{"formula": "the aqueous oxidation of the Al-Sb bond of Al(OH)2(H2O)-SbH2 (a cluster model of AlSb) by H2O2", "case": "3 further explicit waters, etchant at 1 mol/L, an alternative to the lowest path found, multistep oxidation", "xc": "PBE0-D3(BJ)/SMD//B3LYP-D4", "remark": "this method missed its lab check; the metal has fewer neighbors than in many solids, so may react far more easily than its film; the metal may hold too few waters; ωB97M-V's barriers on metals are below measured ones", "largest free energy barrier at 25 °C measured from the reactants or any preceding minimum [kJ mol⁻¹]": 43.6}
{"formula": "Si-O bond breaking in Si(C2H5)(CH3)2-OSiH3 by water attack aided by H3PO4 in water, as a cluster model of a silylated oxide or low-k film", "case": "direct mechanism with no adduct intermediate, 3 additional explicit waters, etchant concentration 1 mol/L", "xc": "ωB97M-V/SMD//B3LYP-D4", "remark": "this method missed its lab check", "largest free energy barrier at 25 °C measured from the reactants or any preceding minimum [kJ mol⁻¹]": 99.0, "log10(k_Eyring/s⁻¹) per bond at 25 °C with 1 mol/L etchant": -4.5, "per-bond log_10(k_TST/L mol⁻¹ s⁻¹) at 25 °C in the dilute limit": -4.5}